Calculated properties

Task: estimate the GGA-PBEsol result for an adsorbed zinc cluster of 2 atoms on single-layer MoS2 (lowest form found, unreacted with the surface) (remark: the same calculation in r2SCAN+rVV10 missed its lab check).
Answer: energy gain per atom on clustering of isolated adatoms (positive if clustering is favorable) 0.14 eV, binding energy of one atom to the rest of the adsorbed cluster, relative to an isolated adatom (positive if bound) 0.29 eV, ΔE per atom relative to bulk metal 1.28 eV and average energy per atom needed to remove all atoms of the cluster from the surface to vacuum as free atoms 0.30 eV

Task: estimate the r²SCAN+rVV10 result for the reaction Ga-O + HCl → Ga-Cl + H-O of one molecule with one Ga-O bond in amorphous InGaZnO4 (at one 1.87 Å bond picked as typical, with the attacked Ga bonded to 5 O, and the leaving O to 1 Ga, 2 Zn and 1 In at angles of 103°, 106° and 131° to the bond, in the product) (remark: a learned potential made the glass; other bonds change too; the molecule falls apart with no barrier; the attacked bond doesn't fully break).
Answer: Ga–O distance (attacked atom to leaving atom) 2.01 angstrom, Ga···Cl separation of the attacked centre and the guest molecule's Cl 2.27 angstrom, Cl–H distance (Cl from the molecule, H the transferred atom) 3.71 angstrom and interatomic distance between the departing O and the migrating H 1.00 angstrom

Task: estimate the HSE06 on r²SCAN geometries result for a Zn atom (bonded to 4 O; 3.31 Å from the defect) at interstitial H (charge -1; as a hydroxyl; nearest metals Ga at 2.4 Å, Zn at 2.6 Å, Zn at 2.7 Å, Zn at 3.1 Å and Ga at 3.2 Å) in amorphous gallium-zinc oxide (2:1 Ga:Zn) (remark: such values missed their lab check; a learned potential made the glass; metals trap two of the electrons).
Answer: ⁶⁷Zn quadrupolar coupling constant C_Q -31.1 MHz

Task: estimate the r²SCAN+rVV10 on r²SCAN geometries result for cleavage on the (10-11) plane of vanadium disilicide in P6_222, #180 (C40 structure, a corrugated cut whose sides interlock by 0.03 Å, with Si outermost on both sides) (remark: not checked against measurements; r2SCAN probably overstates the clean faces' magnetism; this cut was chosen for its relaxed work, and a flat one may break fewer bonds).
Answer: unrelaxed work of separation (both surfaces combined) 5.48 J/m^2 and maximum traction under rigid separation (estimated at the r2SCAN peak-traction opening) 36.8 GPa

Task: estimate the r²SCAN+rVV10 result for the reaction NMe2* → NMe* + CH3* (ligand's decomposition on a metal; following HNMe2 → NMe2* + H) on clean Pt(111) (1.07 nm² cell) (remark: its electronic state is in doubt).
Answer: d(N–C) at the TS (bond cleaved) 2.05 angstrom and minimum possible magnitude of the imaginary frequency at the saddle point 634 cm-1

Task: estimate the r²SCAN+rVV10 result for the reaction Zr* + F* + CF3COOH(g) → Zr(CF3COO)* + HF(g) at the added Zr atom (originally bonded to 6 F) on (100) surface of β-ZrF4 with one ZrF4 unit added (1.54 nm² cell) (remark: not checked against measurements).
Answer: ΔE of ligand uptake -0.44 eV

Task: estimate the r²SCAN+rVV10 result for an unsupported (111) nanosheet comprising 6 cationic layers of orthorhombic Pca21-Hf0.5Zr0.5O2 (polar axis c, Hf and Zr in alternate planes, with 1 × (OH⁻ added on the positive face and H⁺ added on the negative face), doped with 2 La for Hf and 1 O vacancy per 45 Å² cell, dopants in the outermost cation layer at the polarization's positive face) (remark: this method missed its lab check; the doped film is only metastable with the dopants in the middle).
Answer: dopant segregation energy (mid-film reference, negative when segregation is favored) -1.415 eV per La

Q: What does r²SCAN+rVV10 give for wurtzite AlN with Mg on 16.7% of the cation sites and Zr on 16.7% of the cation sites ((0001) film at -3% biaxial strain, one quasi-random Al32Mg8Zr8N48 cell, uniform polarization reversal through the layered hexagonal structure) (remark: not checked against measurements)?
A: The polarization reversal barrier is 476.4 meV per formula unit, the ΔE between final and initial polarization states, E_final − E_initial, with dopants kept on their original sites is -5.2 meV per formula unit and the half of the polarisation reversal 2P_s along the c-axis is 132.7 μC/cm².

Q: What does HISS give for a missing N atom in h-boron nitride in P6_3/mmc, #194 (net spin 1 μB at charge 0 and 0 μB at charge -1) (remark: such values missed their lab check)?
A: The FWHM at 0 K of the luminescence from electron capture by a centre of charge 0 is 0.46 eV and the FWHM at 0 K of the luminescence from hole capture by a centre of charge -1 is 0.56 eV.

Q: What does TASK on r²SCAN geometries give for Mg-doped InSb (F-43m, 9.0×10²⁰ cm⁻³, 6.25% of In sites substituted) (periodic array of neutral dopants, at the undoped r2SCAN+rVV10 lattice, no spin-orbit coupling) (remark: the same calculation in HSE06 missed its lab check)?
A: The calculated ΔE_g on doping (host-like band edges) is 0.188 eV.

Task: estimate the harmonic transition-state theory on r²SCAN+rVV10//rev-vdW-DF2 result for the reaction W(CH3)2(CH)* → W(CH3)(CH)* + CH3* on W(110) (remark: the same calculation in rev-vdW-DF2 missed its lab check on barriers; an earlier saddle may be higher).
Answer: log10 of the forward rate coefficient in s⁻¹ at 200 °C 6.7, log10 of the forward rate coefficient in s⁻¹ at 300 °C 7.8, log10 of the forward rate coefficient in s⁻¹ at 400 °C 8.5 and common logarithm of the rate constant of the back reaction in s⁻¹ per site, at 300 °C and unit coverages 4.8

Task: estimate the HSE06 on r²SCAN geometries result for an H atom (of a hydroxyl; nearest O at 1.020 and 1.59 Å; its O has In at 2.26 Å (which has 5 O), In at 2.26 Å (6 O), In at 2.30 Å (5 O)) at interstitial H (charge +1; as a hydroxyl; nearest metals In at 2.6 Å, In at 2.6 Å, In at 2.6 Å, In at 2.8 Å and Zn at 2.8 Å) in amorphous indium-zinc oxide (5:1 In:Zn) (remark: such values missed their lab check, which had only other elements; a learned potential made the glass; includes a lasting rearrangement of the glass).
Answer: ²H NMR quadrupolar coupling parameter C_Q 0.149 MHz and quadrupolar asymmetry parameter η_Q 0.06

Q: What does r²SCAN+rVV10//rev-vdW-DF2 give for the reaction MoO2(acac)2* + H* → MoO2(acac)* + Hacac* on Mo(111) (Hacac: acetylacetone (enol), acac: acetylacetonate) (remark: the same calculation in rev-vdW-DF2 missed its lab check; probably too high; only an estimate, as no saddle converged)?
A: The barrier height from the separately adsorbed reactants is 1.12 eV.

Task: estimate the r²SCAN result for vacancy-mediated migration of Sc in trinickel silicide in Pm-3m, #221 (starting from Sc on Ni's site and a vacancy of Ni, whose lowest pair has Sc moved to Si's site) (remark: not checked against measurements; an upper bound; activation energies built on it missed their lab check).
Answer: activation energy for migration in three dimensions 1.50 eV and highest saddle-point energy for solute jumps, relative to the most stable solute–vacancy pair 0.14 eV

Task: estimate the rev-vdW-DF2 result for an ordered monolayer of the thiol C6H6S (R-SH → RS* + H*, R = phenyl, H* on a surface anion) on bare hexagonal La2O3(0001) (3.74 molecules per nm², 2 per cell) (remark: this kind of calculation missed its lab check; such changes were mostly too negative; includes a rearrangement of the surface).
Answer: coating-induced vacuum level shift without band bending 0.14 eV

Q: What does LDA on r²SCAN+rVV10 geometries give for an unsupported 6-cation-layer Hf0.5Zr0.5O2 (001) slab cleaved from the antipolar Pbca phase (indexed on a 10.0 × 5.2 × 5.1 Å cell, Hf and Zr in alternate planes, bare, doped with 1 Ge for Hf per 53 Å² cell, dopants in the second cation layer) (remark: the same calculation in r2SCAN+rVV10 missed its lab check)?
A: The energy change on moving Ge from the film's middle to the site, negative if favorable is -0.495 eV per Ge.

Q: What does LDA on r²SCAN+rVV10 geometries give for an unsupported (010) nanosheet comprising 6 cationic layers of orthorhombic Pca21-HfO2 (polar axis c, 2×1 cell, bare, doped with 1 La for Hf and 1 interstitial H per 53 Å² cell, dopants in the second cation layer at the face with the higher vacuum level before doping) (remark: not checked against measurements)?
A: The solution energy with chemical potentials set by H2O, hexagonal La2O3 and monoclinic HfO2 is -1.257 eV per La and the doping-induced change in the work function difference between faces (initially higher vacuum-level face minus initially lower) is -0.02 eV.

Task: estimate the r²SCAN-D4/SMD//B3LYP-D4 with no outer waters result for the aqueous conversion of [Fe(C2O4)2(H2O)2]²⁻ (octahedral, quintet, ligand bound by 4 carboxyl O) to [Fe(C2O4)2(H2O)]²⁻ (trigonal bipyramidal, quintet, ligand bound by 4 carboxyl O) (balanced by liquid water; ligand, in any protonation state: oxalate) (remark: not checked against measurements).
Answer: change in standard Gibbs free energy at 25 °C 7.8 kJ/mol

Q: What does r²SCAN+rVV10 give for the reaction Ge-H* + SiH(NMe2)3 → Ge-NMe2* + SiH2(NMe2)2 (ligand's swap with surface hydrogen) on Ge(100)-(2×1), with one H on each dimer atom (1.28 nm² cell) (remark: not checked against measurements)?
A: The pre-reaction adsorption energy, negative when bound is -0.57 eV, the E_rxn (separated products vs. separated reactants) is 0.62 eV, the reaction energy from separated reactants to separated products, best site found is 0.53 eV, the E_rxn with the gaseous product still adsorbed, relative to the separated reactants is 0.13 eV and the energy required to desorb the gaseous product is 0.49 eV.

Q: What does optB86b-vdW on r²SCAN geometries give for vacancy-mediated migration of Ir in columbium carbide in Fm-3m, #225 (on C's site, paired with a vacancy of C, rich limits set by the pure elements or spontaneous vacancies, ignoring other compounds) (remark: the same calculation in r2SCAN missed its lab check; diffusion in real samples may be far faster)?
A: The activation energy of diffusion with equilibrium vacancies, Nb-rich is 2.69 eV and the activation energy of diffusion with equilibrium vacancies, C-rich is 2.81 eV.

Q: What does r²SCAN with semicore states give for an O atom (bonded to 2 In and 1 Ga at 1.84 to 2.14 Å) in non-crystalline In–Ga–Zn oxide with [In]:[Ga]:[Zn] = 3:2:1 (defect-free, quenched sample 6) (remark: such values missed their lab check; a learned potential made the glass)?
A: The oxygen-17 quadrupolar coupling C_Q is 5.59 MHz.

Task: estimate the ωB97X-D3(BJ) result for the transition state of the gas-phase ligand exchange NiCl2 + GeH4 → NiHCl + GeH3Cl (triplet path).
Answer: forming Ge–Cl bond length 2.43 angstrom and Mayer's bond order for the nascent germanium-chlorine bond 0.51

Q: What does r²SCAN + harmonic transition-state theory give for a Ga dangling bond (backed by three N) near the interface of SiO2 on the polar faces of GaN (0.7 Å into the GaN from interface 1, the Ga face, (0001), of GaN against SiO2, total charge 0, reaction: among the atoms of Ga-H + HCl, a step that breaks Ga-H and O-H and forms Ga-Cl and H-H) (remark: one path at one site in one model; a more direct path may be much lower; only H's modes are counted; no tunnelling; not checked against measurements)?
A: The hydrogen/deuterium rate ratio of the forward reaction at 125 °C is 2.4, the hydrogen/deuterium rate ratio of the forward reaction at 400 °C is 1.8, the deuterium kinetic isotope effect (k_H/k_D) for the backward reaction at 125 °C is 2.0 and the deuterium kinetic isotope effect (k_H/k_D) for the backward reaction at 400 °C is 1.8.

Q: What does RPBE//rev-vdW-DF2 give for the decomposition of NbBr5* to NbBr4* + Br* over silicon-terminated NbSi2(10-12) with preadsorbed niobium (16.9 atoms/nm²) (1.53 nm² cell) (remark: the surface itself rearranges; a bond is so stretched that an adsorbate may be little more than its pieces; the layer rearranges into a lower form than its reference; an adsorbed state may be short-lived; it may split as it lands; counts from the reactant's rearranged layer; the layer is metastable; only an estimate, as no saddle converged)?
A: The activation energy from the adsorbed reactant is 0.16 eV.